DFT results

cesium monoxide (Cs₂O) (Fm3̄m) by r2SCAN => net magnetic moment 0.00 μB/atom
DyPdIn (P-62m) by r2SCAN (remark: 4f moments left out) => net magnetic moment 0.00 μB/atom
InSiS₃ (P3̄1m) by r2SCAN => net magnetic moment 0.00 μB/atom
FeB-type lanthanum monosilicide (Pnma) by r2SCAN => net magnetic moment 0.00 μB/atom
Sc₃RuC₄ (Immm) by r2SCAN => net magnetic moment 0.00 μB/atom
NaSr₂AlP₃ (C2/m) by r2SCAN => net magnetic moment 0.00 μB/atom
zinc-blende cadmium(II) sulfide (F4̄3m) by HSEsol => net magnetic moment 0.00 μB/atom
Ga₂SiTe (I4̄2d) by r²SCAN+rVV10 => net magnetic moment 0.00 μB/atom